Computed values

Q: What does GFN1-xTB (tight binding) give for zinc-blende SiGe (shear strain of +5.4% between the [110] and [001] directions) (remark: doubtful: the gap is so narrow that the bands may be crossed or inverted)?
A: The theoretical lowest direct band-gap energy E_dir is 1.573 eV.